First-principles data

tetragonal CsN3 (I4/mcm) / r2SCAN, quasi-harmonic to first order / average linear CTE at 300 K (r2SCAN): 42.0 10⁻⁶/K / thermodynamic Gruneisen parameter γ_th at T = 300 K from the r2SCAN meta-GGA: 1.55 / (∂P/∂T)_V at 300 K (r2SCAN): 2.14 MPa/K / r2SCAN a-axis CTE at 300 K: 37.3 10⁻⁶/K / coefficient of thermal expansion α_b in the b direction at 300 K calculated with r2SCAN: 37.3 10⁻⁶/K / α_c (300 K, r²SCAN): 51.3 10⁻⁶/K
CoNiB (P4/mbm) / r2SCAN, quasi-harmonic to first order / average linear CTE at 300 K (r2SCAN): 9.9 10⁻⁶/K / r2SCAN average linear TEC in the range 300–1000 K: 11.4 10⁻⁶/K / thermodynamic Gruneisen parameter γ_th at T = 300 K from the r2SCAN meta-GGA: 1.94 / (∂P/∂T)_V at 300 K (r2SCAN): 7.80 MPa/K
hexagonal Co₃Ta (P6₃/mmc) / r2SCAN, quasi-harmonic to first order / average linear CTE at 300 K (r2SCAN): 9.8 10⁻⁶/K / r2SCAN average linear TEC in the range 300–1000 K: 10.5 10⁻⁶/K / thermodynamic Gruneisen parameter γ_th at T = 300 K from the r2SCAN meta-GGA: 1.87 / (∂P/∂T)_V at 300 K (r2SCAN): 6.03 MPa/K
Zr6Ta2NbC2N7 (P63mc) / r2SCAN, quasi-harmonic to first order / average linear CTE at 300 K (r2SCAN): 6.2 10⁻⁶/K / r2SCAN average linear TEC in the range 300–1000 K: 7.4 10⁻⁶/K / thermodynamic Gruneisen parameter γ_th at T = 300 K from the r2SCAN meta-GGA: 1.87 / (∂P/∂T)_V at 300 K (r2SCAN): 5.16 MPa/K
HfTi4As3 (Pnma) / r2SCAN, quasi-harmonic to first order / average linear CTE at 300 K (r2SCAN): 9.9 10⁻⁶/K / r2SCAN average linear TEC in the range 300–1000 K: 10.5 10⁻⁶/K / thermodynamic Gruneisen parameter γ_th at T = 300 K from the r2SCAN meta-GGA: 1.78 / (∂P/∂T)_V at 300 K (r2SCAN): 4.20 MPa/K / r2SCAN a-axis CTE at 300 K: 17.5 10⁻⁶/K / coefficient of thermal expansion α_b in the b direction at 300 K calculated with r2SCAN: 5.4 10⁻⁶/K
rhombohedral HfN (R3̄m) / r2SCAN, quasi-harmonic to first order / average linear CTE at 300 K (r2SCAN): 6.4 10⁻⁶/K / r2SCAN average linear TEC in the range 300–1000 K: 7.6 10⁻⁶/K / thermodynamic Gruneisen parameter γ_th at T = 300 K from the r2SCAN meta-GGA: 1.83 / (∂P/∂T)_V at 300 K (r2SCAN): 5.18 MPa/K [experimental value: HfN (cubic B1, Fm-3m): linear thermal expansion coefficient = 6.9 10⁻⁶/K (273 to 1273 K)]